* Sr2VWO6 (Fm-3m): HISS (remark: not the ground state; doubtful: the cell isn't fully relaxed) magnetic moment 0.30 μB per atom
* ScTiRuFe (F-43m), on the lattice of ScZrRuFe: AM05 magnetic moment 0.10 μB per atom